First-principles data

amorphous SiO2 surface with an OH density of 4.1 nm⁻², reaction O-H* + MoO2Cl2 → O-MoO2Cl* + HCl at a full inhibitor layer of acetic acid (bound by AcOH + OH* → C2H3O2* + H2O; 3.4 per nm²), 1.45 nm² cell | ωB97M-V//r2SCAN+rVV10 (remark: not checked against measurements; one patch of a glass that a learned potential made; the slab has a lower form) | apparent barrier (transition state vs. separated reactants): 0.60 eV | activation barrier relative to the adsorbed state: 1.41 eV | reaction energy with the products still adsorbed, referenced to the separated reactants: -0.09 eV | overall reaction energy, separated reactants to separated products: 0.26 eV
CsCl-type RuSi(110)–F–CsCl-type RuSi(110) junction with 6.7 F atoms per nm², listed from the bottom up, close-packed rows parallel | PBEsol + Landauer transport (remark: the same calculation in r2SCAN missed its lab check on sharp joins of pure metals; an idealized interface; a lower structure may exist) | specific resistance: 6.15 fΩ m² | 1 − T̄ (T̄ = mean electron transmission probability): 73.7 % | areal Landauer conductance: 0.1197 ×10¹⁵ S/m²
clean Ag(111) single-crystal surface, ordered monolayer of the thiol C4H10S (R-SH → RS* + ½ H2, R = butyl), 3.97 molecules per nm², 2 per cell | BEEF-vdW on rev-vdW-DF2 geometries (remark: not checked against measurements; without the metal adatoms that real thiolates bind) | monolayer formation energy per molecule from the uncoated substrate and the vapor (negative values favorable): -0.59 eV
elementary step CCCHCHCCHO* + O* → CCCHCHCCO* + OH* on Mo(111) | optB88-vdW//rev-vdW-DF2 (remark: not checked against measurements) | reaction energy for separately adsorbed reactants and products: 0.13 eV
the reaction Ru(C6H6)(chd)* → Ru(cyclo[CH2CHCHCHCHCH])(C6H6)* + H* on Ru(10-15), chd: 1,3-cyclohexadiene | RPBE//rev-vdW-DF2 (remark: DFT didn't follow the whole path) | activation energy from the adsorbed reactant: 0.61 eV | ETS relative to the gas-phase reactant: -0.41 eV
oP10-CrB4, r2SCAN structure, axes c < a < b | HSE | ρλ along the a axis at constant λ: 51.2 ×10⁻¹⁶ Ω m² | (ρ₀λ)_b, constant mean free path: 58.9 ×10⁻¹⁶ Ω m² | resistivity–mean free path product for transport along c, constant-λ approximation: 227 ×10⁻¹⁶ Ω m² | ρλ product (constant mean free path, from the direction-averaged conductivity): 73.3 ×10⁻¹⁶ Ω m²
amorphous Si3N4 with 4.3 NH2 and 4.3 NH per nm², H2O adsorbed on a full inhibitor layer of HCOOH (bound by HCOOH + NH2* → CHO2* + NH3; 4.3 per nm²), 1.16 nm² cell, gas at 10 Pa | transition-state theory on optB88-vdW//r2SCAN+rVV10 (remark: r2SCAN+rVV10 missed its lab check on layers' densities and losses; one patch of a glass that a learned potential made; the slab has a lower form) | log10 of the equilibrium fractional coverage by the intact molecule at 250 °C, ignoring reactions: -7.1
gaseous Si(OH)3(OEt), name: ethoxytrihydroxysilane | ωB97X-D3(BJ) | zero-point energy: 3.142 eV
gas-phase electron-impact dissociative ionization CH3CHF2 + e⁻ → H⁺ + CH3CF2 + 2e⁻, parent molecule: 1,1-difluoroethane | r2SCAN-D4//ωB97X-D3(BJ) | thermodynamic threshold energy at 0 K: 17.62 eV
gas-phase electron-impact ion-pair formation CH2ClCH2Cl + e⁻ → CH2Cl⁺ + CH2Cl⁻ + e⁻, parent molecule: 1,2-dichloroethane | r2SCAN-D4//ωB97X-D3(BJ) (remark: not checked against measurements) | thermodynamic threshold energy at 0 K: 11.78 eV
gas-phase silylation reaction TaF5 + SiH4 → Ta(SiH3)F4 + HF | ωB97X-D3(BJ) | bond length r(Ta–F) (reactant 1, reacting bond): 1.85 Å | Mayer bond index for the Ta-F bond that reacts in the first reactant: 1.07 | atomic charge of Ta in the first reactant from Hirshfeld population analysis: 1.04 e | length of the reacting H–Si bond in the second reactant: 1.48 Å | H-Si Mayer BO (reacting bond, reactant 2): 0.96
Gd-substituted polar orthorhombic HfO2 with Gd on 12.5% of cation sites and 3.12% of the O sites vacant to compensate it, (111) film at -2% biaxial strain, one quasi-random Hf28Gd4O62 cell | HSE06 on r2SCAN+rVV10 geometries (remark: not checked against measurements; 4f levels left out) | computed band gap (counting any defect levels): 5.41 eV